Calculated properties

DFT (PBEsol) run on Ca3SSe2 (P-3m1), at 2 GPa (remark: without LO-TO splitting) finished: highest optical phonon frequency at Γ = 296 cm-1
r2SCAN meta-GGA run on CsAcSe2 (P63/mmc), (11-20) biaxial strain, ε = -0.8% (remark: without LO-TO splitting) finished: highest optical phonon frequency at Γ = 168 cm-1